According to DFT (PBEsol), Fe2Ga8AlIn (space group I4/m) has an electronic density of states near the Fermi level (within about 0.4 eV) of 0.588 states/eV per atom, a spin polarization near E<sub>F</sub> of -26.17 % and a highest spin magnetic moment among all atomic sites of 0.929 μB. At the DFT (r2SCAN) level, La2AuAl6Ge4 (space group R-3m) shows an electronic density of states near the Fermi level (within about 0.4 eV) of 0.266 states/eV per atom. According to DFT (LDA), N<sub>4</sub>YZr<sub>3</sub> (space group Cmmm, orthorhombic) has an electronic density of states near the Fermi level (within about 0.4 eV) of 0.285 states/eV per atom. According to DFT (r2SCAN), a neutral H interstitial in MgIr3 (space group I4/mmm) (32-atom cell) has an electronic density of states near the Fermi level (within about 0.4 eV) of 0.598 states/eV per atom. According to hybrid DFT (HSE06), a W dopant on a Nb site (WNb) in IrNbSr (space group P4/nmm, tetragonal) (sublattice concentration 1/8) has an electronic density of states near the Fermi level (within about 0.4 eV) of 0.583 states/eV per atom. According to DFT (PBEsol), a neutral Zn vacancy in MnZnSnSe4 (space group Imma) (28-atom cell) has an electronic density of states near the Fermi level (within about 0.4 eV) of 0.406 states/eV per atom, a spin polarization near E<sub>F</sub> of 7.07 %, a net spin magnetization integrated over the cell of 12.16 μB and a highest spin magnetic moment among all atomic sites of 3.424 μB. According to DFT (LDA), NiPdZn<sub>5</sub> (space group P4/mmm, tetragonal) has an electronic density of states near the Fermi level (within about 0.4 eV) of 0.353 states/eV per atom. According to HISS, a Ti dopant on a vanadium site (Ti<sub>V</sub>) in Ru<sub>3</sub>V<sub>2</sub> (space group I4/mmm, tetragonal) (sublattice concentration 1/10) has an electronic density of states near the Fermi level (within about 0.4 eV) of 0.404 states/eV per atom.